compound  space group  system  functional  density [g/cm³]  mean distance to the nearest neighbour [Å]  lattice constant a [Å]  lattice constant b [Å]  lattice constant c [Å]  mean distance from Cu to its 4 nearest neighbours [Å]
CuAgAs2S2  Pmc21  1 + 1 superlattice  r2SCAN meta-GGA  5.023  2.299  3.836  5.731  11.59  2.329